DFT results

cobalt monoboride (CoB) in P6̄m2 (fixed RuB cell) was studied in mTASK, where its near-Fermi-level density of states (DOS, window half-width ≈ 0.2 eV) equals 0.396 states/eV per atom, its average electron speed at the Fermi level equals 5.546 10⁵ m/s, its spin polarisation near the Fermi level equals -18.73 % and its highest spin moment of any atom equals 1.437 μB.

Ta3Nb2C5 in Immm (+1.5% biaxial strain in the (010) plane) was studied in r²SCAN-L, where its near-Fermi-level density of states (DOS, window half-width ≈ 0.2 eV) equals 0.354 states/eV per atom.